DFT results

Formula & Case & Theory & Remark & Isotropic ¹⁴N hyperfine coupling a [MHz] & Axial ¹⁴N hyperfine coupling b (A∥ = a + 2b) [MHz] \\
\hline
wurtzite AlN & Zn_Al-Li_Al complex, charge 0, spin 3/2, about Cs symmetry, nucleus: N with 3 Al at 1.86 to 1.87 Å and 1 Li at 2.02 Å, 3.29 Å from the atom with the most spin & r2SCAN on HSE06 geometries & in a test radical the isotropic part was over 25% off the all-electron value & 6.76 & 2.69 \\